ZrSiO4 (I41/amd), Al on Si's site, charge 0, spin 1/2, about Cs symmetry, nucleus: Zr with 8 O at 2.07 to 2.30 Å, 2.22 Å from the atom with the most spin
functional: DD-PBE0 on HSE06 geometries
remark: a lower, rearranged state exists; the isotropic part is numerically unsure by about 3 MHz; the isotropic part lacks core polarization
a_iso(⁹¹Zr): 8.74 MHz

monoclinic HfO2, La_Hf–Zr_Hf, charge +2, spin 3/2, about C1 symmetry, nucleus: Zr with 7 O at 2.05 to 2.19 Å, part of the defect, 7.86 Å from the atom with the most spin
functional: DD-PBE0 on HSE06 geometries
remark: the isotropic part is numerically unsure by about 3 MHz; the isotropic part lacks core polarization
a_iso(⁹¹Zr): 4.27 MHz

baddeleyite (ZrO2), Hf_Zr–O_i, charge +1, spin 1/2, about C1 symmetry, nucleus: Zr with 7 O at 2.07 to 2.27 Å, 3.23 Å from the atom with the most spin
functional: PBEsol on HSE06 geometries
remark: this charge is never the stable one; the isotropic part is numerically unsure by about 3 MHz; the isotropic part lacks core polarization
a_iso(⁹¹Zr): 3.31 MHz

HfZrO4 (Pc, no. 7), Ta_Hf–Y_Zr, polar orthorhombic phase, Hf and Zr in alternate (001) planes, charge -1, spin 1/2, about C1 symmetry, nucleus: Zr with 7 O at 2.05 to 2.25 Å, 3.46 Å from the atom with the most spin
functional: PBEsol on HSE06 geometries
remark: hardly checked against measurements for such a metal; the isotropic part is numerically unsure by about 3 MHz; the isotropic part lacks core polarization
a_iso(⁹¹Zr): -9.50 MHz

corundum (Al2O3), C_O–Zr_Al, charge 0, spin 1/2, about C1 symmetry, nucleus: Zr with 5 O at 2.00 to 2.18 Å and 1 C at 2.04 Å, part of the defect, 2.04 Å from the atom with the most spin
functional: DD-PBE0 on HSE06 geometries
remark: the isotropic part is numerically unsure by about 3 MHz; the isotropic part lacks core polarization
a_iso(⁹¹Zr): -182 MHz

wurtzite AlN, Zr_Al–H_i, charge -1, spin 1/2, about Cs symmetry, nucleus: Zr with 1 H at 1.85 Å and 5 N at 2.09 to 2.81 Å, part of the defect and with the most spin
functional: PBEsol on HSE06 geometries
remark: hardly checked against measurements for such a metal; much of the isotropic part may be the PAW potential's error; the isotropic part is numerically unsure by about 3 MHz; the orbital term is left out, and may be large; the isotropic part lacks core polarization
a_iso(⁹¹Zr): 40.2 MHz